Computed values

* Si2H6 adsorbed on bare GaN(10-10), coverage 1.01 per nm², intact: HSE06-D3//r2SCAN+rVV10 (remark: not checked against measurements; at best metastable, as a reacted form is lower in r2SCAN+rVV10) adsorbate binding energy E_b (more negative = stronger binding) -0.92 eV
* octafluorocyclobutane adsorbed on chlorinated rutile TiO2(110), with 2.6 terminal Cl and 2.6 bridging Cl per nm², adsorbed without dissociation, 0.87/nm²: rev-vdW-DF2//r2SCAN+rVV10 (remark: not checked against measurements; depends on the slab's thickness) adsorbate binding energy E_b (more negative = stronger binding) -0.46 eV
* atomic Cl adsorbed on Co/Si-terminated CoSi(100) precovered with 0.6 iPr-dad per nm², 1.56 nm² cell, iPr-dad: 1,4-diisopropyl-1,4-diazabutadiene: optB88-vdW//rev-vdW-DF2 (remark: the same calculation in rev-vdW-DF2 missed its lab check on clean surfaces) adsorption energy ΔE_ads (exothermic negative) -3.61 eV
* Ru(dmbd)(CO)3 adsorbed on Ru(10-15) precovered with 11.8 H per nm², 1.69 nm² cell, dmbd: 2,3-dimethylbutadiene: rev-vdW-DF2 (remark: this method missed its lab check on clean surfaces; an adsorbed state may be short-lived; it may split as it lands) adsorption energy ΔE_ads (exothermic negative) -2.81 eV, ΔE_ads relative to the clean surface (positive = weaker adsorption) 2.04 eV
* NiCl2 on nickel-terminated δ-Ni2Si(100) (axes b < a < c) with a pre-existing hydrogen coverage of 11.5 atoms per nm², lateral cell area: 1.05 nm²: rev-vdW-DF2 (remark: this method missed its lab check on clean surfaces) adsorption energy ΔE_ads (exothermic negative) -2.64 eV, ΔE_ads relative to the clean surface (positive = weaker adsorption) 1.24 eV
* SiHCl3 on the clean wurtzite ZnO(10-10) surface, adsorbed without dissociation, 0.75/nm²: r2SCAN+rVV10 (remark: not checked against measurements; at best metastable, as a reacted form is lower in r2SCAN+rVV10) adsorbate binding energy E_b (more negative = stronger binding) -2.01 eV
* InMe3 adsorbed on Ge(110), with one H on each top Ge atom, adsorbed without dissociation, 0.74/nm²: r2SCAN+rVV10 (remark: not checked against measurements) adsorbate binding energy E_b (more negative = stronger binding) -0.49 eV
* InMe3 adsorbed on Pt(111), with a quarter layer of O in fcc hollows (2×2), adsorbed without dissociation, 0.94/nm²: r2SCAN+rVV10 in VASP (remark: not checked against measurements; at best metastable, as a reacted form is lower in r2SCAN+rVV10) adsorbate binding energy E_b (more negative = stronger binding) -1.14 eV
* Hf(NMe2)4 adsorbed on fluorinated hexagonal La2O3(0001), with 15.0 F per nm², adsorbed without dissociation, 0.83/nm²: HSE06-D3//r2SCAN+rVV10 (remark: not checked against measurements; one of several forms of this termination; the surface is metastable, as it has a lower form) adsorbate binding energy E_b (more negative = stronger binding) -2.08 eV
* Ta(NtBu)(NEt2)3 adsorbed on chlorinated monoclinic HfO2(-111), with 2.3 terminal Cl and 6.9 bridging Cl per nm², adsorbed without dissociation, 0.57/nm²: r2SCAN+rVV10 (remark: not checked against measurements) adsorbate binding energy E_b (more negative = stronger binding) -0.98 eV
* Rh(CH2CHCH2)(CO)2 adsorbed on Si-terminated MnP-type RhSi(011) (axes b < a < c) precovered with 3.8 N(CH3)2 per nm², lateral cell area: 1.58 nm²: rev-vdW-DF2 (remark: this method missed its lab check on clean surfaces) adsorption energy ΔE_ads (exothermic negative) -2.14 eV, ΔE_ads relative to the clean surface (positive = weaker adsorption) 0.68 eV
* SiH2(NEt2)2 adsorbed on Si0.5Ge0.5(100), with OH on each dimer's Si and H on its Ge, on alternate sides of the row, adsorbed without dissociation, 0.41/nm²: HSE06-D3//r2SCAN+rVV10 (remark: not checked against measurements; one random arrangement of the alloy) adsorbate binding energy E_b (more negative = stronger binding) -0.92 eV
* SiH3CH3* on Ni/Si-terminated NiSi(111) precovered with 5.2 CH3/nm², lateral cell area: 1.16 nm²: rev-vdW-DF2 (remark: this method missed its lab check on clean surfaces) adsorption energy ΔE_ads (exothermic negative) -0.27 eV, ΔE_ads relative to the clean surface (positive = weaker adsorption) 0.11 eV
* acetic acid adsorbed on GaAs(100)-(2×2), ending in As-S pairs, adsorbed without dissociation, 0.78/nm²: rev-vdW-DF2//r2SCAN+rVV10 (remark: not checked against measurements) adsorbate binding energy E_b (more negative = stronger binding) -0.65 eV
* RuCp2 adsorbed on β-Si3N4(0001) with 6.0 Cl and 6.0 NH per nm², adsorbed without dissociation, 0.67/nm²: RPBE-D3//r2SCAN+rVV10 (remark: not checked against measurements) adsorbate binding energy E_b (more negative = stronger binding) -0.42 eV
* Ir(EtCp)(chd) adsorbed on Ir(111) precovered with 3.7 NH per nm², 1.61 nm² cell, chd: 1,3-cyclohexadiene: rev-vdW-DF2 (remark: this method missed its lab check on clean surfaces; the layer has a lower arrangement that the search missed; the search may have missed a lower arrangement of the layer) adsorption energy ΔE_ads (exothermic negative) -0.94 eV